First-principles data

Q: What does PET-OMAD-S (machine-learned potential) give for SrLaCu2In12 in I4/mmm (remark: without LO-TO splitting)?
A: The highest-frequency Γ mode without LO–TO splitting is 189 cm^-1.

Task: estimate the r²SCAN+D3(BJ) result for C18H8B2N4O4 in P-1 (at 2 GPa) (remark: without LO-TO splitting).
Answer: highest-frequency Γ mode without LO–TO splitting 3279 cm^-1

Q: What does EAM (force field) give for CoPtPd2 in Pmm2 (remark: without LO-TO splitting)?
A: The highest-frequency Γ mode without LO–TO splitting is 234 cm^-1.

Task: estimate the PET-OMat-S (machine-learned potential) result for Hf3NbCN3 in Amm2 (remark: without LO-TO splitting).
Answer: highest-frequency Γ mode without LO–TO splitting 634 cm^-1

Q: What does DFT-PBEsol give for MgSc2S4 (magnesium scandium sulfide) in Fd-3m (+3% uniaxial strain along [001], other dimensions held) (remark: without LO-TO splitting)?
A: The highest-frequency Γ mode without LO–TO splitting is 346 cm^-1.

Task: estimate the PET-OMat-S (machine-learned potential) result for SrSn2Te3 in Immm (remark: without LO-TO splitting).
Answer: highest-frequency Γ mode without LO–TO splitting 142 cm^-1

Q: What does DFT-r2SCAN give for Y3In2N5 in Immm (remark: without LO-TO splitting)?
A: The highest-frequency Γ mode without LO–TO splitting is 587 cm^-1.

Q: What does MACE-MPA-0 (machine-learned potential) give for FePt2Pd6 in C2/m (remark: without LO-TO splitting)?
A: The highest-frequency Γ mode without LO–TO splitting is 196 cm^-1.

Task: estimate the SevenNet-l3i5 (machine-learned potential) result for Pt3Ag5 in Cmmm (remark: without LO-TO splitting).
Answer: highest-frequency Γ mode without LO–TO splitting 164 cm^-1

Task: estimate the DFT-r2SCAN result for CsKPdSi2 in P-6m2 (remark: without LO-TO splitting).
Answer: highest-frequency Γ mode without LO–TO splitting 669 cm^-1

Q: What does PET-OMat-S+D3(BJ) (machine-learned potential) give for C2H4O2SSe in Pc (remark: without LO-TO splitting)?
A: The highest-frequency Γ mode without LO–TO splitting is 3118 cm^-1.

Q: What does PET-OMat-S (machine-learned potential) give for Li4AuCu3 in Pmm2 (remark: without LO-TO splitting)?
A: The highest-frequency Γ mode without LO–TO splitting is 387 cm^-1.

Q: What does PET-OMat-S (machine-learned potential) give for SrAgTeI in P4/nmm (remark: without LO-TO splitting)?
A: The highest-frequency Γ mode without LO–TO splitting is 121 cm^-1.

Task: estimate the PET-OMat-S (machine-learned potential) result for Cd2HgS2Te in I-4m2 (remark: without LO-TO splitting).
Answer: highest-frequency Γ mode without LO–TO splitting 245 cm^-1

Q: What does MACE-MPA-0 (machine-learned potential) give for In5AgCu in I4mm (remark: without LO-TO splitting)?
A: The highest-frequency Γ mode without LO–TO splitting is 116 cm^-1.

Q: What does DFT-PBEsol give for Mg3Ag2P2S in P4/mmm (remark: without LO-TO splitting)?
A: The highest-frequency Γ mode without LO–TO splitting is 365 cm^-1.

Q: What does DFT-HSE06 give for Nb2Ti3V4 in P-3m1 (remark: without LO-TO splitting)?
A: The highest-frequency Γ mode without LO–TO splitting is 282 cm^-1.

Q: What does SevenNet-0 (machine-learned potential) give for Ni7Sb in P-6m2 (remark: without LO-TO splitting)?
A: The highest-frequency Γ mode without LO–TO splitting is 257 cm^-1.

Q: What does HSE12s give for Pd3Se4 in Fd-3m (remark: without LO-TO splitting)?
A: The highest-frequency Γ mode without LO–TO splitting is 253 cm^-1.

Q: What does DFT-PBEsol give for alpha-lithium nitride (+1% biaxial strain in the (0001) plane) (remark: without LO-TO splitting)?
A: The highest-frequency Γ mode without LO–TO splitting is 684 cm^-1.

Q: What does MACE-MPA-0 (machine-learned potential) give for U2N2S in P-3m1 (remark: without LO-TO splitting)?
A: The highest-frequency Γ mode without LO–TO splitting is 387 cm^-1.

Task: estimate the DFT-PBEsol result for Ti3Mg in Pm-3m (remark: without LO-TO splitting).
Answer: highest-frequency Γ mode without LO–TO splitting 309 cm^-1

Q: What does MACE-MPA-0 (machine-learned potential) give for RbBeP in P63/mmc (remark: without LO-TO splitting)?
A: The highest-frequency Γ mode without LO–TO splitting is 594 cm^-1.

Q: What does PET-OMat-S (machine-learned potential) give for VWCr4 in Pmma (remark: without LO-TO splitting)?
A: The highest-frequency Γ mode without LO–TO splitting is 428 cm^-1.

Task: estimate the DFT (LDA) result for Co2PtNi in Pmmm (remark: without LO-TO splitting).
Answer: highest-frequency Γ mode without LO–TO splitting 264 cm^-1

Q: What does PET-MAD-S 1.6 (machine-learned potential) give for AuAg4 in I4/mmm (remark: without LO-TO splitting)?
A: The highest-frequency Γ mode without LO–TO splitting is 150 cm^-1.

Task: estimate the SevenNet-l3i5 (machine-learned potential) result for Mn3Sn2S2 in R-3m (remark: without LO-TO splitting).
Answer: highest-frequency Γ mode without LO–TO splitting 364 cm^-1

Q: What does PET-MAD-S 1.6+D3(BJ) (machine-learned potential) give for Al7PSb6 in I-4m2 (remark: without LO-TO splitting)?
A: The highest-frequency Γ mode without LO–TO splitting is 388 cm^-1.

Task: estimate the DFT-PBEsol result for Ti6CoCu in I4/mmm (remark: without LO-TO splitting).
Answer: highest-frequency Γ mode without LO–TO splitting 293 cm^-1

Task: estimate the SevenNet-0 (machine-learned potential) result for Ag4Y3SbO4S4 in I4mm (remark: without LO-TO splitting).
Answer: highest-frequency Γ mode without LO–TO splitting 526 cm^-1

Q: What does DFT-PBEsol give for Mg3Cd4Se7 in R3m (remark: without LO-TO splitting)?
A: The highest-frequency Γ mode without LO–TO splitting is 311 cm^-1.

Task: estimate the MACE-MPA-0 (machine-learned potential) result for Ca3Cu3As2Sb in P-62m (remark: without LO-TO splitting).
Answer: highest-frequency Γ mode without LO–TO splitting 258 cm^-1